[r²SCAN+U] trigonal Ga4V2O9 (space group P-3c1): Ga–O nearest-neighbor distance = 1.93 Å, V–O nearest-neighbor distance = 1.97 Å
[r²SCAN] rhombohedral CaSn(CO3)2 (space group R-3): C–O nearest-neighbor distance = 1.29 Å, Ca–O nearest-neighbor distance = 2.34 Å, Sn–O nearest-neighbor distance = 2.53 Å
[r²SCAN] monoclinic SrLaCuGaO5 (space group Cm): Ga–O nearest-neighbor distance = 1.82 Å, Cu–O nearest-neighbor distance = 1.92 Å, La–O nearest-neighbor distance = 2.41 Å, Sr–O nearest-neighbor distance = 2.50 Å
[r²SCAN+U] Sr3MnTa2O9 (space group P-3m1): Ta–O nearest-neighbor distance = 1.91 Å, Mn–O nearest-neighbor distance = 2.11 Å, Sr–O nearest-neighbor distance = 2.84 Å
[r²SCAN] Mg2V2O7 (space group C2/m): V–O nearest-neighbor distance = 1.69 Å, Mg–O nearest-neighbor distance = 2.05 Å
[r²SCAN+U] orthorhombic Ca(VO)2(PO4)2 (space group Fdd2): P–O nearest-neighbor distance = 1.53 Å, V–O nearest-neighbor distance = 1.63 Å, Ca–O nearest-neighbor distance = 2.37 Å
[r²SCAN] orthorhombic BaZnO2 (space group Pnma): Zn–O nearest-neighbor distance = 1.87 Å, Ba–O nearest-neighbor distance = 2.67 Å
[r²SCAN] tetragonal YNbO4: Nb–O nearest-neighbor distance = 1.87 Å, Y–O nearest-neighbor distance = 2.34 Å
[r²SCAN] LiLaTiO4 (space group P4/nmm): Ti–O nearest-neighbor distance = 1.77 Å, Li–O nearest-neighbor distance = 2.00 Å, La–O nearest-neighbor distance = 2.39 Å
[r²SCAN] orthorhombic La2Si4CN6 (space group Pnma): Si–N nearest-neighbor distance = 1.70 Å, Si–C nearest-neighbor distance = 1.91 Å, La–N nearest-neighbor distance = 2.40 Å
[r²SCAN+U+rVV10] trigonal MnI2 (space group P-3m1): Mn–I nearest-neighbor distance = 2.92 Å
[r²SCAN] orthorhombic Al5O3N3 (space group Pmm2): Al–O nearest-neighbor distance = 1.69 Å, Al–N nearest-neighbor distance = 1.87 Å
[r²SCAN+rVV10] orthorhombic Sr2SnSe3 (space group Immm): Sn–Se nearest-neighbor distance = 3.06 Å, Sr–Se nearest-neighbor distance = 3.08 Å
[r²SCAN+rVV10] triclinic BiAs2S4 (space group P1): As–S nearest-neighbor distance = 2.19 Å, Bi–S nearest-neighbor distance = 2.60 Å
[r²SCAN] rhombohedral Ti5CN4 (space group R-3m): Ti–N nearest-neighbor distance = 2.11 Å, Ti–C nearest-neighbor distance = 2.12 Å
[r²SCAN] Na2GeTeO6 (space group P-31c): Ge–O nearest-neighbor distance = 1.90 Å, Te–O nearest-neighbor distance = 1.94 Å, Na–O nearest-neighbor distance = 2.28 Å